DFT results

Formula & Case & Method & Remark & Distance from the emptied site to the nearest Zr (after relaxation) [Å] & Distance from the emptied site to the nearest O (after relaxation) [Å] & Distance from the emptied site to the nearest Hf (after relaxation) [Å] \\
\hline
short-circuited Rh(111)/Hf$_{0.5}$Zr$_{0.5}$O$_{2}$(111)/Rh(111) capacitor with the film in the ferroelectric Pca2_1 phase & 6 cation planes thick, ordered alloy, fcc Rh strained to fit the film, abrupt single-domain model, polarization counted from cubic fluorite, polarized from bottom to top, with one O vacancy just under cation plane 3 from the bottom (by its place in the cubic fluorite), on a site that is threefold in the bulk, one per 45 Å², neutral cell & r2SCAN+rVV10 & not checked against measurements; the defect may be spread over several sites & 2.15 & 1.26 & 2.13 \\